Simulation summary

NbPd<sub>5</sub>Zn (No. 123) by r²SCAN-L => density of states N(E) averaged over approximately E<sub>F</sub> ± 0.4 eV 0.259 states/eV per atom
Ta3Mo2 (I4/mmm) by EAM (force field) => minimum optical phonon frequency ω<sub>min</sub> at the Γ point (imaginary modes negative) 84.68 cm⁻¹
LiScNiSi (No. 216), neutral Li-on-Si antisite (LiSi), calculated in a cell of 32 atoms by vdW-DF2 (remark: doubtful: the moment doesn't fit the electron count, so bands are partly filled on this k-mesh) => total spin magnetic moment of the cell 0.881 Bohr magnetons, max. atomic spin moment m<sub>s</sub> 0.080 Bohr magnetons
InGa<sub>2</sub>As<sub>3</sub> (No. 25), neutral Ga-on-In antisite (GaIn), calculated in a cell of 24 atoms by DFT-r2SCAN => average outward breathing displacement of the defect's nearest neighbours -0.131 Å, displacement d<sub>max</sub> of the most displaced host atom 0.136 Å